1. Ga3Co2Ti3 (space group P-62m, no. 189): MACE-MPA-0 (machine-learned potential) lowest optical phonon at the zone centre (negative if imaginary) 114.5 cm⁻¹
2. BaAsF (space group Cmcm, no. 63), biaxial ε_∥ = -2%, (001) plane: HSEsol+SOC energy relative to the unstrained cell 6.683 meV/atom, mean in-plane stress, positive in tension -2.442 GPa
3. La3KCs2Te6 (space group C2/m, no. 12): PBEsol energy of formation -1.45 eV per atom
4. Sn3CdPb2Se6 (space group C2/m, no. 12): r2SCAN (remark: without LO-TO splitting) top optical phonon 163 cm⁻¹
5. Al3AgSc4 (space group I4/mmm, no. 139): PBEsol elastic constant C33 96.73 GPa, elastic constant C44 80.26 GPa, Poisson's ratio (Hill average) 0.308, longitudinal speed of sound in a polycrystal 5.771 km/s, transverse speed of sound in a polycrystal 3.038 km/s, elastic Debye temperature 378.2 K
6. PtNi3Co2Fe2 (space group Fmmm, no. 69): PET-OMat-S (machine-learned potential) energy of formation -0.10 eV per atom
7. HgMg4S2Te3 (space group R3m): PBEsol volume 29.0 Å³ per atom
8. AuRbCsP (space group P21/m, no. 11): r2SCAN volume 33.3 Å³ per atom